Simulation summary

Calculations on a C atom (in a molecule with no bond to the surface; bonded to 3 H and C; one of 3 alike) of intact adsorbed tBuCOOH on (101) face of alpha-cristobalite SiO2 carrying 4.9 hydroxyls per square nanometre as single silanols (adsorbed at an areal density of 0.61/nm²) with HSE06 ΔSCF on r2SCAN+rVV10 geometries (remark: not checked against measurements) yield a core-level C 1s binding-energy shift (relative to C bonded to 3 H and C in gaseous tBuCOOH) of -0.10 eV. With HSE06 ΔSCF on r2SCAN+rVV10 geometries, we obtain for a C atom (in C10H14IrO4; bonded to 3 H and C; one of 4 alike) of the adsorbed product of the step O-H* + Ir(acac)3 → O-Ir(acac)2* + Hacac on hydroxylated α-Al2O3(0001), with 15.3 bridging OH per nm² (coverage 0.73 per nm²) (remark: not checked against measurements; the product may have lower forms) a core-level C 1s binding-energy shift (relative to C bonded to 3 H and C in gaseous Ir(acac)3) of -1.02 eV. Calculations on a C atom (bonded to 2 H, N and C; C-N 1.43 Å, C-C 1.51 Å) of intact adsorbed SiH3(NEt2) on pristine RuAl (110) facet (adsorbed at an areal density of 1.00/nm²) with PBEsol ΔSCF on r2SCAN+rVV10 geometries (remark: not checked against measurements; at best metastable, as a reacted form is lower) yield a core-level C 1s binding-energy shift (relative to C bonded to 2 H, N and C in gaseous SiH3(NEt2), after adding the adsorbate-free surface's work function) of -1.27 eV. With HSE06 ΔSCF on r2SCAN+rVV10 geometries, we obtain for a C atom (bonded to 2 H, N and C) of intact adsorbed (3-aminopropyl)triethoxysilane on hydroxylated monoclinic HfO2(-111), with 2.3 terminal OH and 2.3 bridging OH per nm² (coverage 0.76 per nm²) (remark: not checked against measurements; partly dissociated, with a bond stretched by over 18%; a bond of the surface opens) a core-level C 1s binding-energy shift (relative to C bonded to 2 H, N and C in gaseous APTES) of 0.13 eV. Calculations on a C atom (in C9H10O3Ru; bonded to O, and to 3 Ru of the surface) of reacted tricarbonyl(2,3-dimethylbutadiene)ruthenium (split into C8H10O2Ru (on Ru) and CO (on Ru)) on bare Ru(0001) (coverage 0.99 per nm²) with r2SCAN ΔSCF on r2SCAN+rVV10 geometries (remark: not checked against measurements; other products may be lower) yield a shift in carbon 1s binding energy, after adding the work function of the surface without adsorbates, from that of carbon bonded to oxygen and ruthenium in Ru(dmbd)(CO)3 vapor of -3.16 eV, an initial-state part of the C 1s shift (relative to C bonded to O and Ru in gaseous Ru(dmbd)(CO)3, after adding the adsorbate-free surface's work function) of 0.11 eV and a final-state (screening) part of the C 1s shift (relative to C bonded to O and Ru in gaseous Ru(dmbd)(CO)3, after adding the adsorbate-free surface's work function) of -3.27 eV. Calculations on N on Si's site next to interstitial C in diamond cubic Si [Fd-3m] (charge -1, atom: C with 4 Si at 1.94 to 2.00 Å, part of the defect) with r2SCAN ΔSCF (remark: such values missed their lab check; one k-point can split like atoms by about 0.3 eV) yield a C 1s BE shift referenced to the carbon-on-silicon defect with charge 0 of -0.78 eV, a C 1s BE shift due to initial-state effects, relative to the C-on-Si defect at q = 0 of -0.82 eV and a final-state screening term in ΔEB(C 1s) relative to C_Si(q = 0) of 0.04 eV. With r2SCAN ΔSCF on r2SCAN+rVV10 geometries, we obtain for a C atom (in CO; bonded to O, and to 3 W of the surface) of reacted Mo(CO)6 (split into C5MoO5 (on W) and CO (on W)) on bare W(110) (coverage 0.88 per nm²) (remark: not checked against measurements; other products may be lower) a chemical shift ΔEb of the C 1s photoelectron line after adding the work function of the surface without adsorbates, taking C attached to O and Mo in gas-phase Mo hexacarbonyl as zero of -3.22 eV, an initial-state part of the C 1s shift (relative to C bonded to O and Mo in gaseous hexacarbonylmolybdenum, after adding the adsorbate-free surface's work function) of -0.30 eV and a final-state (screening) part of the C 1s shift (relative to C bonded to O and Mo in gaseous hexacarbonylmolybdenum, after adding the adsorbate-free surface's work function) of -2.92 eV. With r2SCAN ΔSCF on r2SCAN+rVV10 geometries, we obtain for a C atom (bonded to 2 H, C and Zn) of intact adsorbed ZnEt2 on clean Mo(110) (adsorbed at an areal density of 0.89/nm²) (remark: not checked against measurements; at best metastable, as a reacted form is lower) a core-level C 1s binding-energy shift (relative to C bonded to 2 H, C and Zn in gaseous ZnEt2, after adding the adsorbate-free surface's work function) of -1.70 eV, an initial-state part of the C 1s shift (relative to C bonded to 2 H, C and Zn in gaseous ZnEt2, after adding the adsorbate-free surface's work function) of 0.82 eV and a final-state (screening) part of the C 1s shift (relative to C bonded to 2 H, C and Zn in gaseous ZnEt2, after adding the adsorbate-free surface's work function) of -2.52 eV. Calculations on a C atom (bonded to 2 H, C and Ga; one of 3 alike) of intact adsorbed GaEt3 on Ir(111), with a quarter layer of O in fcc hollows (2×2) (coverage 0.98 per nm²) with PBEsol ΔSCF on r2SCAN+rVV10 geometries (remark: not checked against measurements; at best metastable, as a reacted form is lower) yield a core-level C 1s binding-energy shift (relative to C bonded to 2 H, C and Ga in gaseous GaEt3, after adding the adsorbate-free surface's work function) of -0.95 eV.